Crystal & Space group & Case & Method & Remark & Substitution energy [eV] \\
\hline
cubic Ti$_{6}$Pt$_{7}$Al$_{16}$ & Fm$\bar{3}$m & Au$_{\mathrm{Pt}}$ defect (site 1 of 2), 1/7 substitution & PBEsol & - & 1.79 \\
TiNbMo2 & P4/mmm & Fe substituting for Mo, 1 in 16 & r2SCAN+rVV10 & - & 0.23 \\
monoclinic Y$_{5}$Ir$_{3}$ & Cc & Ca$_{\mathrm{Y}}$ defect (5-fold site), 1/20 substitution & HSE06 & - & 0.68 \\
cubic Pd$_{7}$Sn & Fm$\bar{3}$m & Pb$_{\mathrm{Sn}}$ defect, 1/4 substitution & MACE-MPA-0 (machine-learned potential) & - & 0.88 \\
Hf2Ti2S5Se3 & P3m1 & V substituting for Hf (site 1 of 2), 1 in 8 & r2SCAN+D3(BJ) & - & 2.45 \\
monoclinic Fe$_{3}$CoP$_{4}$ & Pm & Pt$_{\mathrm{Co}}$ defect, 1/4 substitution & PET-OMat-S (machine-learned potential) & - & 0.85 \\
rhombohedral In$_{3}$GaAl$_{3}$P$_{7}$ & R3m & Hg$_{\mathrm{In}}$ defect (site 1 of 3), 1/9 substitution & HSE06 & - & 1.70 \\
TiMo2Al8 & Cm & Ta substituting for Ti, 1 in 5 & r2SCAN+SOC & doubtful: it includes the strain energy of another functional's geometry & 0.23 \\
Au9CuIn2 & P4/mmm & Ag substituting for Au (site 4 of 4), 1 in 18 & MACE-MPA-0 (machine-learned potential) & - & -0.04 \\
HfTi4Al2C3 & R3m & Mn substituting for Hf, 1 in 4 & MACE-MPA-0 (machine-learned potential) & - & 0.62 \\
tetragonal HfNb$_{2}$WN$_{2}$ & P4mm & S$_{\mathrm{N}}$ defect (next to 4 Hf, 1 Nb and 1 W), 1/8 substitution & PBEsol & - & 2.45 \\
tetragonal Sr$_{2}$Ag$_{4}$ZnAl$_{3}$ & P$\bar{4}$m2 & Tl$_{\mathrm{Al}}$ defect (4-fold site), 1/12 substitution & PBEsol & - & 0.27 \\
tetragonal W$_{3}$B$_{2}$ & P4/mbm & P$_{\mathrm{B}}$ defect, 1/12 substitution & PET-OMat-S (machine-learned potential) & - & 1.36 \\
Mg2TiO4 & P4122 & As substituting for Mg (6-fold site), 1 in 8 & r²SCAN & - & 6.54 \\
CaMgGa2 & Fm-3m & Zn substituting for Mg, 1 in 8 & LDA & doubtful: it includes the strain energy of another functional's geometry & 0.55 \\
Sc2AsSb & P63/mmc & Te substituting for Sb, 1 in 8 & BEEF-vdW & doubtful: it includes the strain energy of another functional's geometry & -0.90 \\
BN & F-43m & Cd substituting for B, 1 in 27 & HSE06 & doubtful: it includes the strain energy of another functional's geometry & 13.65 \\
Cr3Si-type Mo$_{3}$Pt & - & Pd$_{\mathrm{Pt}}$ defect, 1/8 substitution & r²SCAN & - & 0.82 \\
MgScIrNi & F-43m & Fe substituting for Ir, 1 in 8 & N12 & doubtful: it includes the strain energy of another functional's geometry & 1.92 \\
Fr2LaAgBr6 & Fm-3m & Cl substituting for Br, 1 in 18 & r2SCAN+D3(BJ)-ATM & - & -0.32 \\
triclinic In$_{3}$GaNAs$_{3}$ & P1 & Si$_{\mathrm{Ga}}$ defect, 1/4 substitution & r2SCAN+SOC & doubtful: it includes the strain energy of another functional's geometry & 0.37 \\
tetragonal Zn$_{2}$GeSiAs$_{4}$ & I$\bar{4}$2m & Al$_{\mathrm{Si}}$ defect, 1/4 substitution & HSE06 & doubtful: it includes the strain energy of another functional's geometry & -0.28 \\
cubic PdAl$_{2}$ & Fm$\bar{3}$m & Co$_{\mathrm{Pd}}$ defect, 1/8 substitution & HSE06 & doubtful & 1.83 \\
rhombohedral K$_{2}$TlAsCl$_{6}$ & R3 & Sr$_{\mathrm{K}}$ defect (site 1 of 2), 1/6 substitution & WC & doubtful: it includes the strain energy of another functional's geometry & -0.49 \\